cubic V4GaS8, biaxially strained by -0.8% in the (110) plane by GGA-PBEsol => density ρ 4.045 g/cc, average nearest-neighbor distance 2.283 angstrom, minimum first-shell coordination distance d_min of V 2.286 angstrom, longest V–neighbour distance in the first coordination sphere 2.493 angstrom, strain perpendicular to the (110) plane 0.482 %
C1 Hf4 Mo2 N5 in P-3m1 by r²SCAN => density ρ 12.27 g/cc, average nearest-neighbor distance 2.197 angstrom, a 3.058 angstrom, lattice parameter c 16.51 angstrom, ⟨d_NN⟩ (Mo site, 6-fold coordination) 2.196 angstrom
Ge1 N8 Sn5 in F-43m by GGA-PBEsol => density ρ 7.290 g/cc, average nearest-neighbor distance 2.055 angstrom, a 8.917 angstrom, average distance from the Sn site to the atoms in its nearest-neighbour shell 2.165 angstrom
rock-salt SiC in Fm-3m by GGA-PBEsol => density ρ 4.066 g/cc, average nearest-neighbor distance 2.016 angstrom, a 4.031 angstrom, minimum distance from Si to any other atom 2.016 angstrom [expt.: SiC (α (hexagonal), P63mc): density 3.211 g/cm³]
ZnAuScO4 in R3m by GGA-PBEsol => density ρ 7.011 g/cc, average nearest-neighbor distance 2.047 angstrom, a 3.450 angstrom, lattice parameter c 25.59 angstrom, ⟨d_NN⟩ (Sc site, 5-fold coordination) 2.047 angstrom
Fe2 Hf1 O6 Pb1 in R32 by GGA-PBEsol => density ρ 9.161 g/cc, average nearest-neighbor distance 1.996 angstrom, a 5.404 angstrom, lattice parameter c 12.76 angstrom, ⟨d_NN⟩ (Pb site, 12-fold coordination) 2.713 angstrom
Nb3 O8 Ru1 in R-3 by GGA-PBEsol => density ρ 6.822 g/cc, average nearest-neighbor distance 2.029 angstrom, a 7.071 angstrom, lattice parameter c 8.565 angstrom, ⟨d_NN⟩ (Nb site, 6-fold coordination) 2.032 angstrom
S3 Se1 Ti1 W1 in Cm by PBE+D3(BJ) => density ρ 6.205 g/cc, average nearest-neighbor distance 2.422 angstrom, a 23.80 angstrom, b-axis length 3.230 angstrom, lattice parameter c 5.680 angstrom, lattice angle β of the conventional cell 94.02 °